{"compound": "4H-silicon carbide", "system": "magnesium–silicon complex (Mg_Si–Si_C), on the quasi-cubic site of C and the quasi-cubic site of Si, net spin 0 μB at charge 0 and 1 μB at charge -1", "method": "DFT (r2SCAN)", "remark": "this method missed its lab check", "charge-state transition level (1−/0) referenced to the VBM [eV]": 1.13, "charge-state transition level (1−/0) under the CBM [eV]": 1.48}
{"compound": "monoclinic hafnium oxide", "system": "tungsten interstitial defect, net spin 1 μB at charge +1 and 0 μB at charge 0", "method": "DD-r2SCAN", "remark": "the spin is unsure", "charge-state transition level (0/1+) referenced to the VBM [eV]": 5.05, "charge-state transition level (0/1+) under the CBM [eV]": 1.53}